B2 RuSi, Au$_{Si}$ center, on 1 of 16 sublattice sites by PBEsol (remark: doubtful) → ΔE$_{sub}$ 2.98 eV
Ba2Sr3InGa5 (P-6m2), neutral Ga vacancy (4-fold site), 33-atom cell by r2SCAN → mean density of states in a window of roughly ±0.4 eV centred on E$_{F}$ 0.567 states/eV per atom
BiYO$_{3}$ (R-3), (0001) surface plane, 9.8 Å thick by rSCAN → electron affinity χ 3.32 eV
ordered Si$_{1.5}$Ge$_{0.5}$C (Pmn2$_{1}$) by HSE06 → mean density of states in a window of roughly ±0.4 eV centred on E$_{F}$ 0.087 states/eV per atom
BaCaGa6SiGe (Amm2) by PET-OMat-S (machine-learned potential) → isotropic aggregate V$_{S}$ 1.744 km s⁻¹, Debye temperature derived from elastic moduli 208.4 K
Cd$_{3}$MgAsSe$_{2}$I (P1) by SCAN0 → calculated band gap E$_{g}$ 2.51 eV
Ag2HgSiS4 (I-42m), In substituting for Hg, 1 in 4 by HSE06 (remark: doubtful) → calculated widest DOS gap near the Fermi level E$_{F}$ 0.930 eV, net spin magnetic moment per cell 0.250 Bohr magnetons, maximum local spin moment 0.080 Bohr magnetons
Fe11Si5 (Pm-3m), Li substituting for Fe (next to 8 Fe), 1 in 22 by PBEsol+DMFT → largest screened d-shell local moment in the paramagnetic phase 2.344 Bohr magnetons, largest instantaneous d-shell moment m$_{inst}$ 2.607 Bohr magnetons